{"compound": "cubic In2O3", "system": "Ge replacing In next to Zn replacing In, charge +1, spin 1/2, on the In site with 6 O at a mean 2.18 Å and the In site with 6 O at a mean 2.19 Å, about C1 symmetry, nucleus: In with 6 O at 2.11 to 2.27 Å, 2.27 Å from the atom with the most spin", "method": "HSE06", "remark": "a lower, rearranged state exists", "NQCC of ¹¹⁵In [MHz]": 169, "EFG asymmetry parameter η": 0.58, "local spin population from Voronoi analysis [electrons]": -0.005, "s-orbital spin population in the atom's PAW sphere [electrons]": -0.003, "PAW-sphere p spin population of the atom [electrons]": -0.004}